{"compound": "monoclinic P21/c HfO2 with 12.5% cation-site La doping and 3.12% of O sites vacant for charge compensation", "system": "fully relaxed, single Hf28La4O62 SQS", "method": "HSE06 on r2SCAN+rVV10 geometries", "remark": "not checked against measurements", "highest filled level relative to the polar Pca21 phase's (aligned at the anions) [eV]": -0.10, "lowest empty level relative to the polar Pca21 phase's (aligned at the anions) [eV]": -0.46}
{"compound": "monoclinic (P21/c) ZrO2 with Gd on 6.25% of the cation sites and Ta on 6.25% of the cation sites", "system": "stress-free, one quasi-random Zr28Gd2Ta2O64 cell", "method": "HSE06 on r2SCAN+rVV10 geometries", "remark": "not checked against measurements; 4f levels left out", "highest filled level relative to the polar Pca21 phase's (aligned at the anions) [eV]": -0.02, "lowest empty level relative to the polar Pca21 phase's (aligned at the anions) [eV]": -0.18}
{"compound": "tetragonal (P42/nmc) HfO2 co-doped with La on 3.12% and Gd on 3.12% of the cation sites, with compensating vacancies on 1.56% of the O sites", "system": "fully relaxed, single Hf30LaGdO63 SQS", "method": "HSE06 on r2SCAN+rVV10 geometries", "remark": "not checked against measurements; the tetragonal cell is distorted, and is tetragonal only on average; 4f levels left out", "highest filled level relative to the polar Pca21 phase's (aligned at the anions) [eV]": -0.04, "lowest empty level relative to the polar Pca21 phase's (aligned at the anions) [eV]": 0.83}
{"compound": "tetragonal (P42/nmc) HfO2 with Co on 9.38% of the cation sites and compensating vacancies on 4.69% of the O sites", "system": "stress-free, one quasi-random Hf29Co3O61 cell", "method": "HSE06 on r2SCAN+rVV10 geometries", "remark": "not checked against measurements; the tetragonal cell is distorted, and is tetragonal only on average", "highest filled level relative to the polar Pca21 phase's (aligned at the anions) [eV]": 0.20, "lowest empty level relative to the polar Pca21 phase's (aligned at the anions) [eV]": 0.74}
{"compound": "monoclinic (P21/c) ZrO2 with Al on 3.12% of the cation sites and F on 1.56% of the anion sites", "system": "stress-free, one quasi-random Zr31AlO63F cell", "method": "HSE06 on r2SCAN+rVV10 geometries", "remark": "not checked against measurements", "highest filled level relative to the polar Pca21 phase's (aligned at the anions) [eV]": 0.05, "lowest empty level relative to the polar Pca21 phase's (aligned at the anions) [eV]": -0.29}
{"compound": "monoclinic Hf0.5Zr0.5O2 (P21/c) alloyed with Sc and Nb at 12.5% and 12.5% of the metal sites, respectively", "system": "fully relaxed, single Hf12Zr12Sc4Nb4O64 SQS", "method": "HSE06 on r2SCAN+rVV10 geometries", "remark": "not checked against measurements", "highest filled level relative to the polar Pca21 phase's (aligned at the anions) [eV]": 0.01, "lowest empty level relative to the polar Pca21 phase's (aligned at the anions) [eV]": -0.18}
{"compound": "Si:HfO2, monoclinic P21/c, with Si on 6.25% of cation sites and uncompensated V_O on 1.56% of O sites", "system": "fully relaxed, single Hf30Si2O63 SQS", "method": "HSE06 on r2SCAN+rVV10 geometries", "remark": "not checked against measurements", "highest filled level relative to the polar Pca21 phase's (aligned at the anions) [eV]": -1.75, "lowest empty level relative to the polar Pca21 phase's (aligned at the anions) [eV]": -0.16}
{"compound": "tetragonal (P42/nmc) Hf0.5Zr0.5O2 with Ca on 3.12% of the cation sites and compensating vacancies on 1.56% of the O sites", "system": "stress-free, one quasi-random Zr16Hf15CaO63 cell", "method": "HSE06 on r2SCAN+rVV10 geometries", "remark": "not checked against measurements", "highest filled level relative to the polar Pca21 phase's (aligned at the anions) [eV]": -0.06, "lowest empty level relative to the polar Pca21 phase's (aligned at the anions) [eV]": 0.47}
{"compound": "tetragonal (P42/nmc) Hf0.5Zr0.5O2 doped with 3.12 at.% Ti (cation basis)", "system": "fully relaxed, single Zr16Hf15TiO64 SQS", "method": "HSE06 on r2SCAN+rVV10 geometries", "remark": "not checked against measurements", "highest filled level relative to the polar Pca21 phase's (aligned at the anions) [eV]": -0.16, "lowest empty level relative to the polar Pca21 phase's (aligned at the anions) [eV]": 0.37}
{"compound": "Y/Nb co-doped tetragonal HfO2 (P42/nmc) with 3.12% Y and 3.12% Nb on the cation sites", "system": "fully relaxed, single Hf30YNbO64 SQS", "method": "HSE06 on r2SCAN+rVV10 geometries", "remark": "not checked against measurements", "highest filled level relative to the polar Pca21 phase's (aligned at the anions) [eV]": -0.15, "lowest empty level relative to the polar Pca21 phase's (aligned at the anions) [eV]": 0.18}
{"compound": "vacancy-containing Hf0.25Zr0.75O2, antipolar o-phase (Pbca), 1.56% of O lattice sites unoccupied without compensation", "system": "fully relaxed, single Zr24Hf8O63 SQS", "method": "HSE06 on r2SCAN+rVV10 geometries", "remark": "not checked against measurements", "highest filled level relative to the polar Pca21 phase's (aligned at the anions) [eV]": -0.05, "lowest empty level relative to the polar Pca21 phase's (aligned at the anions) [eV]": -0.03}
{"compound": "tetragonal P42/nmc Hf0.5Zr0.5O2 with Y substituting 6.25% of the cation sites and F substituting 3.12% of the anion sites", "system": "fully relaxed, single Hf15Zr15Y2O62F2 SQS", "method": "HSE06 on r2SCAN+rVV10 geometries", "remark": "not checked against measurements", "highest filled level relative to the polar Pca21 phase's (aligned at the anions) [eV]": -0.15, "lowest empty level relative to the polar Pca21 phase's (aligned at the anions) [eV]": 0.07}
{"compound": "Hf0.5Zr0.5O2 in the tetragonal P42/nmc structure with Bi replacing 18.8% of the cations, charge-balanced by vacancies on 4.69% of the O sites", "system": "fully relaxed, single Hf13Zr13Bi6O61 SQS", "method": "HSE06 on r2SCAN+rVV10 geometries", "remark": "not checked against measurements; the tetragonal cell is distorted, and is tetragonal only on average", "highest filled level relative to the polar Pca21 phase's (aligned at the anions) [eV]": -0.16, "lowest empty level relative to the polar Pca21 phase's (aligned at the anions) [eV]": 0.56}
{"compound": "Ti-doped monoclinic ZrO2 (P21/c) with 6.25% of cation sites substituted", "system": "fully relaxed, single Zr30Ti2O64 SQS", "method": "HSE06 on r2SCAN+rVV10 geometries", "remark": "not checked against measurements", "highest filled level relative to the polar Pca21 phase's (aligned at the anions) [eV]": 0.01, "lowest empty level relative to the polar Pca21 phase's (aligned at the anions) [eV]": -0.03}
{"compound": "vacancy-compensated Sm-doped HfO2 in the antipolar Pbca structure, 6.25% Sm on cation sites, 1.56% V_O on O sites", "system": "fully relaxed, single Hf30Sm2O63 SQS", "method": "HSE06 on r2SCAN+rVV10 geometries", "remark": "not checked against measurements; 4f levels left out", "highest filled level relative to the polar Pca21 phase's (aligned at the anions) [eV]": -0.11, "lowest empty level relative to the polar Pca21 phase's (aligned at the anions) [eV]": 0.60}
{"compound": "nonpolar orthorhombic Pbcn HfO2 co-doped with 3.12 cat.% Y and 3.12 cat.% Gd and charge-compensated by vacancies on 1.56% of the oxygen sites", "system": "fully relaxed, single Hf30YGdO63 SQS", "method": "HSE06 on r2SCAN+rVV10 geometries", "remark": "not checked against measurements; 4f levels left out", "highest filled level relative to the polar Pca21 phase's (aligned at the anions) [eV]": -0.28, "lowest empty level relative to the polar Pca21 phase's (aligned at the anions) [eV]": -0.23}
{"compound": "non-polar orthorhombic (Pbcn) Hf0.5Zr0.5O2 with Mg on 3.12% of the cation sites and compensating vacancies on 1.56% of the O sites", "system": "stress-free, one quasi-random Zr16Hf15MgO63 cell", "method": "HSE06 on r2SCAN+rVV10 geometries", "remark": "not checked against measurements", "highest filled level relative to the polar Pca21 phase's (aligned at the anions) [eV]": -0.31, "lowest empty level relative to the polar Pca21 phase's (aligned at the anions) [eV]": -0.04}
{"compound": "Hf0.5Zr0.5O2 in the tetragonal P42/nmc structure with Cr replacing 6.25% of the cations, charge-balanced by vacancies on 1.56% of the O sites", "system": "fully relaxed, single Hf15Zr15Cr2O63 SQS", "method": "HSE06 on r2SCAN+rVV10 geometries", "remark": "not checked against measurements; the tetragonal cell is distorted, and is tetragonal only on average", "highest filled level relative to the polar Pca21 phase's (aligned at the anions) [eV]": 0.34, "lowest empty level relative to the polar Pca21 phase's (aligned at the anions) [eV]": -0.12}
{"compound": "monoclinic P21/c ZrO2 with 12.5% cation-site Fe doping and 3.12% of O sites vacant for charge compensation", "system": "fully relaxed, single Zr28Fe4O62 SQS", "method": "HSE06 on r2SCAN+rVV10 geometries", "remark": "not checked against measurements", "highest filled level relative to the polar Pca21 phase's (aligned at the anions) [eV]": -0.13, "lowest empty level relative to the polar Pca21 phase's (aligned at the anions) [eV]": 0.07}
{"compound": "antipolar orthorhombic (Pbca) HfO2 co-doped with 12.5 cat.% Gd and 12.5 cat.% Ta", "system": "fully relaxed, single Hf24Gd4Ta4O64 SQS", "method": "HSE06 on r2SCAN+rVV10 geometries", "remark": "not checked against measurements; 4f levels left out", "highest filled level relative to the polar Pca21 phase's (aligned at the anions) [eV]": 0.01, "lowest empty level relative to the polar Pca21 phase's (aligned at the anions) [eV]": -0.18}
{"compound": "vacancy-compensated Be-doped ZrO2 in the antipolar Pbca structure, 3.12% Be on cation sites, 1.56% V_O on O sites", "system": "fully relaxed, single Zr31BeO63 SQS", "method": "HSE06 on r2SCAN+rVV10 geometries", "remark": "not checked against measurements", "highest filled level relative to the polar Pca21 phase's (aligned at the anions) [eV]": -0.04, "lowest empty level relative to the polar Pca21 phase's (aligned at the anions) [eV]": 0.15}
{"compound": "tetragonal (P42/nmc) Hf0.5Zr0.5O2 co-doped with Al on 12.5% and Ce on 6.25% of the cation sites, with compensating vacancies on 3.12% of the O sites", "system": "fully relaxed, single Hf13Zr13Al4Ce2O62 SQS", "method": "HSE06 on r2SCAN+rVV10 geometries", "remark": "not checked against measurements; the tetragonal cell is distorted, and is tetragonal only on average", "highest filled level relative to the polar Pca21 phase's (aligned at the anions) [eV]": -0.11, "lowest empty level relative to the polar Pca21 phase's (aligned at the anions) [eV]": 0.38}
{"compound": "Pbca Hf0.5Zr0.5O2 doped with W on 12.5% of cation sites, charge-compensated by vacancies on 6.25% of cation sites", "system": "fully relaxed, single Zr14Hf12W4O64 SQS", "method": "HSE06 on r2SCAN+rVV10 geometries", "remark": "not checked against measurements; the polar phase is strongly distorted", "highest filled level relative to the polar Pca21 phase's (aligned at the anions) [eV]": 0.00, "lowest empty level relative to the polar Pca21 phase's (aligned at the anions) [eV]": -0.19}
{"compound": "vacancy-compensated Gd-doped Hf0.5Zr0.5O2 in the antipolar Pbca structure, 12.5% Gd on cation sites, 3.12% V_O on O sites", "system": "fully relaxed, single Hf14Zr14Gd4O62 SQS", "method": "HSE06 on r2SCAN+rVV10 geometries", "remark": "not checked against measurements; 4f levels left out", "highest filled level relative to the polar Pca21 phase's (aligned at the anions) [eV]": -0.06, "lowest empty level relative to the polar Pca21 phase's (aligned at the anions) [eV]": -0.05}
{"compound": "vacancy-compensated Co-doped Hf0.5Zr0.5O2 in the antipolar Pbca structure, 9.38% Co on cation sites, 4.69% V_O on O sites", "system": "fully relaxed, single Zr15Hf14Co3O61 SQS", "method": "HSE06 on r2SCAN+rVV10 geometries", "remark": "not checked against measurements", "highest filled level relative to the polar Pca21 phase's (aligned at the anions) [eV]": -0.16, "lowest empty level relative to the polar Pca21 phase's (aligned at the anions) [eV]": 0.32}
{"compound": "antipolar Pbca phase of ZrO2 with 6.25% of the cations replaced by Al, another 6.25% by Sc and 3.12% of the O atoms removed for charge compensation", "system": "fully relaxed, single Zr28Al2Sc2O62 SQS", "method": "HSE06 on r2SCAN+rVV10 geometries", "remark": "not checked against measurements; a more distorted form of the stress-free polar phase is lower", "highest filled level relative to the polar Pca21 phase's (aligned at the anions) [eV]": -0.01, "lowest empty level relative to the polar Pca21 phase's (aligned at the anions) [eV]": -0.01}
{"compound": "tetragonal (P42/nmc) ZrO2 doped with 3.12 at.% Te (cation basis)", "system": "fully relaxed, single Zr31TeO64 SQS", "method": "HSE06 on r2SCAN+rVV10 geometries", "remark": "not checked against measurements", "highest filled level relative to the polar Pca21 phase's (aligned at the anions) [eV]": 0.01, "lowest empty level relative to the polar Pca21 phase's (aligned at the anions) [eV]": 0.03}
{"compound": "tetragonal P42/nmc HfO2 with Y substituting 3.12% of the cation sites and F substituting 1.56% of the anion sites", "system": "fully relaxed, single Hf31YO63F SQS", "method": "HSE06 on r2SCAN+rVV10 geometries", "remark": "not checked against measurements", "highest filled level relative to the polar Pca21 phase's (aligned at the anions) [eV]": -0.13, "lowest empty level relative to the polar Pca21 phase's (aligned at the anions) [eV]": 0.09}
{"compound": "P42/nmc ZrO2 with 12.5 cation% Ce layered plane by plane into adjacent cation planes normal to the polar phase's b-axis", "system": "variable-cell relaxation to zero stress, Zr28Ce4O64 supercell", "method": "HSE06 on r2SCAN+rVV10 geometries", "remark": "not checked against measurements", "highest filled level relative to the polar Pca21 phase's (aligned at the anions) [eV]": -0.17, "lowest empty level relative to the polar Pca21 phase's (aligned at the anions) [eV]": 0.06}
{"compound": "HfO2 in the tetragonal P42/nmc structure with Er replacing 18.8% of the cations, charge-balanced by vacancies on 4.69% of the O sites", "system": "fully relaxed, single Hf26Er6O61 SQS", "method": "HSE06 on r2SCAN+rVV10 geometries", "remark": "not checked against measurements; the polar phase is strongly distorted; the tetragonal cell is distorted, and is tetragonal only on average; nearer to cubic than to tetragonal; 4f levels left out", "highest filled level relative to the polar Pca21 phase's (aligned at the anions) [eV]": 0.05, "lowest empty level relative to the polar Pca21 phase's (aligned at the anions) [eV]": 0.36}
{"compound": "Pbca HfO2 doped with Mo on 6.25% of cation sites, charge-compensated by vacancies on 3.12% of cation sites", "system": "fully relaxed, single Hf29Mo2O64 SQS", "method": "HSE06 on r2SCAN+rVV10 geometries", "remark": "not checked against measurements", "highest filled level relative to the polar Pca21 phase's (aligned at the anions) [eV]": -0.17, "lowest empty level relative to the polar Pca21 phase's (aligned at the anions) [eV]": -0.04}
{"compound": "monoclinic (P21/c) ZrO2 with Si on 6.25% of the cation sites", "system": "stress-free, one quasi-random Zr30Si2O64 cell", "method": "HSE06 on r2SCAN+rVV10 geometries", "remark": "not checked against measurements", "highest filled level relative to the polar Pca21 phase's (aligned at the anions) [eV]": -0.05, "lowest empty level relative to the polar Pca21 phase's (aligned at the anions) [eV]": -0.08}